Si2H6(ads) → 2 SiH3(ads) on Mo(111) | rev-vdW-DF2 (remark: it probably has a faster way to split) | length of the breaking Si-Si bond at the TS: 2.40 Å | transition-state imaginary-mode wavenumber with immobile slab atoms, sign dropped: 76 cm^-1 | q_ads(TS), net Bader charge: -0.84 e | change in forward activation energy on including zero-point energy: -0.02 eV